Compound & Symmetry & System & Theory & Remark & Nuclear quadrupole coupling constant (NQCC) of gallium-69 [MHz] & Atomic spin population (Voronoi partitioning) [electrons] \\
\hline
InGaZnO$_{4}$ & P2/m, #10 & vacancy–Ga complex (VZn–GaZn), Ga and Zn ordered in rows, charge 0, spin 1/2, about Cs symmetry, nucleus: Ga with 5 O at 1.86 to 2.15 Å, 4.47 Å from the atom with the most spin, mean of 2 alike & PBEsol on HSE06 geometries & this charge is never the stable one & 11.1 & 0.000 \\
wurtzite GaN & - & Ti interstitial (Ti$_\text{i}$), charge +1, spin 3/2, about C3v symmetry, nucleus: Ga with 4 N at 1.94 to 1.95 Å, 5.63 Å from the atom with the most spin, mean of 3 alike & DD-PBE0 on HSE06 geometries & the ground state is unsure & 2.35 & 0.001 \\
β-Ga2O3 & C2/m & F on O's site next to a vacancy of Ga, charge -1, spin 1/2, on the Ga site with 4 O at a mean 1.84 Å and the O site with 3 Ga at a mean 1.91 Å, about Cs symmetry, nucleus: Ga with 6 O at 1.91 to 2.09 Å, 1.97 Å from the atom with the most spin, mean of 2 alike & r2SCAN on HSE06 geometries & - & 11.1 & -0.007 \\